First-principles data

Formula, Symmetry, Case, Functional, Remark, Result
Co9 Fe1 Pt2, No. 156, +3% isotropic strain within the (112̄0) plane, EAM (force field), -, atomic volume 12 Å3/atom
Ag2 Cr1 Pt9, No. 123, -, MS1, -, "near-Fermi-level density of states (DOS, window half-width ≈ 0.4 eV) 0.887 states/eV per atom; spin polarization ratio near the Fermi energy 9.59 %; maximum site-projected spin moment 2.698 μ_B"
Li1 Pt1 Sn1, No. 216, -, MACE-MPA-0 (machine-learned potential), without LO-TO splitting, highest-frequency Γ mode without LO–TO splitting 288 cm⁻¹
Ca1 Ir1 Pb2, No. 63, -, HSE, -, "near-Fermi-level density of states (DOS, window half-width ≈ 0.2 eV) 0.389 states/eV per atom"
Na4 O5 Te1, No. 79, -, GGA-PBEsol, -, electron effective mass 0.47 m_e
O1 V1, No. 166, initial space group C2/m, WC, doubtful: it includes the strain energy of another functional's geometry, energy relative to the R3̄m phase 0.69 meV atom⁻¹
Hg2 S6 Sn1 Zn3, No. 1, -, EV93, -, computed lowest direct band-gap energy E_dir 1.539 eV
Hf2Co6B, Fm-3m, +1.5% biaxial strain in the (001) plane, MACE-MPA-0 (machine-learned potential), -, atomic volume 12 Å3/atom
Co1 Fe13 Ir2, No. 123, -, rev-vdW-DF2, doubtful: it includes the strain energy of another functional's geometry, E_f 0.0 eV per atom
Co3 Cu1 Ta1 Ti1, No. 160, +1.6% uniaxial deformation along [0001], MACE-MPA-0 (machine-learned potential), -, "energy difference ΔE with respect to the unstrained lattice 2.276 meV atom⁻¹; uniaxial stress (+ tensile, − compressive) 3.571 GPa"
Na2 S1 Se3 Ta2, No. 156, -, GGA-PBEsol, -, wavenumber of the lowest-lying optical phonon at the Brillouin zone centre (negative if imaginary) 34.95 cm⁻¹
Au2AsPO8, P-4, -, TM, -, atomic volume 13 Å3/atom
Ir2 Ni1, No. 164, -1.5% isotropic strain within the (112̄0) plane, N12, -, computed band-gap energy 0.0 eV
Mo1 Nb1 O5, No. 129, -, r²SCAN, -, density ρ 4.553 g cm⁻³; ⟨dNN⟩ 1.800 angstrom; lattice constant a 6.997 angstrom; cell parameter along the c axis 4.006 angstrom; mean distance between the Nb site and its first-shell neighbors 1.814 angstrom
Hg3 Mg1 Se2 Te2, No. 65, -, BEEF-vdW, -, atomic volume 28 Å3/atom
Cd7 Se3 Te4, No. 160, +2.4% shear deformation between [11̄00] and [0001], SevenNet-0 (machine-learned potential), -, energy difference ΔE with respect to the unstrained lattice 0.561 meV atom⁻¹; shear component of the stress tensor 0.225 GPa
IrNi5, C2/m, -1.6% uniaxial strain along [001], GGA-PBEsol, -, "near-Fermi-level density of states (DOS, window half-width ≈ 0.2 eV) 1.763 states/eV per atom; spin polarization ratio near the Fermi energy -29.37 %; maximum site-projected spin moment 0.535 μ_B; energy difference ΔE with respect to the unstrained lattice 2.909 meV atom⁻¹; uniaxial stress (+ tensile, − compressive) -5.259 GPa"
Pb5 S2 Se4 Sn1, No. 12, -, r²SCAN, -, computed lowest direct band-gap energy E_dir 0.351 eV
Mo3CoPt2Ni2, Pmmm, -, r²SCAN, -, "near-Fermi-level density of states (DOS, window half-width ≈ 0.2 eV) 0.822 states/eV per atom; spin polarization ratio near the Fermi energy 13.70 %; maximum site-projected spin moment 1.776 μ_B"
LuScSe2, P-3m1, -, DFT-LDA, -, "near-Fermi-level density of states (DOS, window half-width ≈ 0.4 eV) 0.416 states/eV per atom"
Co1 Cu1 Pt1 Ti1, No. 47, -, MACE-MPA-0 (machine-learned potential), -, G_VRH 93.24 GPa; modulus of elasticity (Hill average) 242.3 GPa; Poisson's ratio νH in the Hill approximation 0.300; vL (polycrystal) 5.339 km/s; S-wave velocity of the polycrystalline material 2.856 km/s; Debye characteristic temperature from elastic data 401.1 K
Co6 Ge1 V1, No. 123, -, PBEsol+DMFT, -, largest paramagnetic-state d-shell local moment at long times 0.901 μ_B; largest unscreened (instantaneous) d-shell local moment 1.847 μ_B; mass enhancement m*/m 1.821
C2 Hf7 N2 Si1, No. 25, -, MACE-MPA-0 (machine-learned potential), -, atomic volume 15 Å3/atom
As1 Ga4 N2 P1, No. 156, -, revTPSS, doubtful: it includes the strain energy of another functional's geometry, E_f -0.1 eV per atom